Computed values

compound, case, method, remark, result
interstitial H in a-InGaZnO4 cooled at a rate of 3 K ps⁻¹, "Fermi level at the conduction band minimum, against ½H2", HSE06 (relaxed in HSE06), a learned potential made the glass; not checked against measurements, "sample-to-sample standard deviation of the lowest-energy-site formation energy, charge state +1 0.16 eV; sample-to-sample standard deviation of the defect formation energy at the lowest-energy site (q = -1, only hydride configurations counted at q = -1) 0.13 eV"
oxygen vacancy in amorphous indium–gallium oxide (In:Ga atomic ratio 3:1), "Fermi level at the conduction band minimum, against ½O2", DD-PBE0, a learned potential made the glass; not checked against measurements, "sample-to-sample standard deviation of the lowest-energy-site formation energy, charge state +2 0.24 eV; sample-to-sample standard deviation of the lowest-energy-site formation energy, charge state 0 0.12 eV"
an O vacancy in amorphous In-Ga-Zn oxide (In:Ga:Zn = 1:3:6), "Fermi level at the conduction band minimum, against ½O2", HSE06 (relaxed in HSE06), a learned potential made the glass; not checked against measurements, "sample-to-sample standard deviation of the lowest-energy-site formation energy, charge state +2 0.25 eV; sample-to-sample standard deviation of the lowest-energy-site formation energy, charge state 0 0.14 eV"
interstitial H in amorphous In-Ga-Zn oxide (In:Ga:Zn = 2:1:3), "Fermi level at the conduction band minimum, against ½H2", HISS, a learned potential made the glass; not checked against measurements, "sample-to-sample standard deviation of the lowest-energy-site formation energy, charge state +1 0.16 eV; sample-to-sample standard deviation of the defect formation energy at the lowest-energy site (q = -1, only hydride configurations counted at q = -1) 0.16 eV"